Calculated properties

vdW-DF predicts that a neutral vacant tin site in alpha-tin(II) oxide in P4/nmm ((001)-oriented, in-plane biaxial strain of -0.75%, supercell size 32 atoms) has a density of states within about 0.4 eV of the Fermi level of 0.118 states/eV per atom.
RPBE gives a neutral Al vacancy (6-fold site) in delta-Al3Ni2 in P-3m1 (30-atom cell) a density of states within about 0.4 eV of the Fermi level of 0.353 states/eV per atom.
LDA predicts that a strontium substitutional on lanthanum in LaCrGe$_{3}$ in P6$_{3}$/mmc (with 25% strontium) has a density of states within about 0.4 eV of the Fermi level of 0.438 states/eV per atom, a spin polarisation near the Fermi level of -1.48 %, a net spin moment of the cell of 5.459 μB and a largest spin moment on one atom of 1.426 μB.
SCAN predicts that SbNbS4 in P-6m2 has a density of states within about 0.4 eV of the Fermi level of 0.559 states/eV per atom.
r²SCAN+D4 gives Ca$_{3}$Cu$_{2}$O$_{4}$Cl$_{2}$ in I4/mmm a density of states within about 0.4 eV of the Fermi level of 0.135 states/eV per atom.
PW91 predicts that a niobium substitutional on titanium in TiTaAlC in P-3m1 (with 25% niobium) has a density of states within about 0.4 eV of the Fermi level of 0.330 states/eV per atom.
PBE gives Ti$_{4}$O$_{5}$ in I4/m a density of states within about 0.4 eV of the Fermi level of 0.459 states/eV per atom.
AM05 gives a neutral vacant zirconium site in Hf$_{2}$Zr$_{2}$C$_{3}$N in R-3m (periodic cell with 32 atoms) a density of states within about 0.4 eV of the Fermi level of 0.259 states/eV per atom.
PBE gives B2 ZrRu in Pm-3m a density of states within about 0.4 eV of the Fermi level of 0.369 states/eV per atom.
PBEsol predicts that NbWC in P3m1 has a density of states within about 0.4 eV of the Fermi level of 0.376 states/eV per atom.
revPBE predicts that a cadmium substitutional on gold in Au$_{2}$Bi in Fd-3m (with 25% cadmium) has a density of states within about 0.4 eV of the Fermi level of 0.346 states/eV per atom.
PBEsol predicts that a neutral interstitial hydrogen atom in rock-salt scandium(III) nitride in Fm-3m (periodic cell with 32 atoms) has a density of states within about 0.4 eV of the Fermi level of 0.068 states/eV per atom.
PBE gives MoW$_{3}$ in I4/mmm (ε$_{biaxial}$ = +1%, strain plane (001)) (remark: doubtful) a density of states within about 0.4 eV of the Fermi level of 0.515 states/eV per atom.
r2SCAN gives nickel at a substitutional site in bcc elemental iron in Im-3m (1 of 32 replaced) a density of states within about 0.4 eV of the Fermi level of 0.639 states/eV per atom, a spin polarisation near the Fermi level of -36.58 %, a net spin moment of the cell of 80.01 μB and a largest spin moment on one atom of 2.737 μB.
PBEsol predicts that tantalum(IV) carbide (TaC) in Immm has a density of states within about 0.4 eV of the Fermi level of 0.320 states/eV per atom.
vdW-DF2 predicts that a zinc substitutional on nickel in PtNiSi$_{2}$ in Pmn2$_{1}$ (1 of 8 replaced) has a density of states within about 0.4 eV of the Fermi level of 0.306 states/eV per atom.
PBEsol gives a neutral zinc-on-platinum antisite in Pt$_{2}$AgZn in Pmmm (32-atom supercell at +1% (100) epitaxial strain, {100} in tetragonal indexing) a density of states within about 0.4 eV of the Fermi level of 0.336 states/eV per atom.
PBEsol predicts that a zinc substitutional on gallium (next to 4 P) in Ga$_{3}$P$_{2}$Sb in P3m1 (with 8.33% zinc) has a density of states within about 0.4 eV of the Fermi level of 0.087 states/eV per atom.
r2SCAN gives WSiC$_{2}$ in P3m1 a density of states within about 0.4 eV of the Fermi level of 0.276 states/eV per atom.
r2SCAN predicts that TaMoCo$_{6}$ in P-6m2 has a density of states within about 0.4 eV of the Fermi level of 0.851 states/eV per atom.
PBEsol predicts that Pd$_{3}$NiGe$_{2}$Si$_{2}$ in Pm has a density of states within about 0.4 eV of the Fermi level of 0.281 states/eV per atom.
SCAN gives a germanium substitutional on antimony in Au$_{5}$Sb in R32 (1 of 4 replaced) (remark: doubtful) a density of states within about 0.4 eV of the Fermi level of 0.286 states/eV per atom.
PBEsol predicts that a nitrogen substitutional on carbon in Ca$_{2}$Y$_{2}$CAs$_{2}$ in P-6m2 (1 of 4 replaced) (remark: doubtful: the average over energy may be far from the value at the Fermi level itself, and can even change the other way) has a density of states within about 0.4 eV of the Fermi level of 0.179 states/eV per atom.
rSCAN gives a neutral interstitial lithium atom in SnSi$_{2}$Ge$_{3}$ in P3m1 (periodic cell with 24 atoms) (remark: doubtful) a density of states within about 0.4 eV of the Fermi level of 0.150 states/eV per atom.